Calculated properties

Ba4Ru4AsP3 (space group I4mm, No. 107) | r²SCAN | density ρ: 5.565 g/cm³ | average nearest-neighbor distance ⟨d_NN⟩: 2.669 angstrom | cell parameter a: 5.786 angstrom | length of lattice vector c: 19.99 angstrom | average distance d_avg from P to the 4 nearest atoms: 2.330 angstrom | average distance d_avg from As to the 4 nearest atoms: 2.440 angstrom
ScAlN2 (space group P-4m2, No. 115) | HSE | density ρ: 3.367 g/cm³ | average nearest-neighbor distance ⟨d_NN⟩: 1.968 angstrom | average distance d_avg from Al to the 4 nearest atoms: 1.933 angstrom | average distance d_avg from Sc to the 4 nearest atoms: 2.073 angstrom
Fe3Co2PtNi6 (space group Pm, No. 6) | r²SCAN | density ρ: 10.13 g/cm³ | average nearest-neighbor distance ⟨d_NN⟩: 2.464 angstrom | cell parameter a: 5.181 angstrom | b: 3.394 angstrom | length of lattice vector c: 8.179 angstrom | β (conventional cell): 108.3 deg
Mg2Sc4Sn3Si (space group Amm2, No. 38) | r²SCAN | density ρ: 4.593 g/cm³ | average nearest-neighbor distance ⟨d_NN⟩: 2.801 angstrom | cell parameter a: 4.132 angstrom | b: 10.39 angstrom | length of lattice vector c: 10.32 angstrom | average distance d_avg from Sn to the 9 nearest atoms: 2.968 angstrom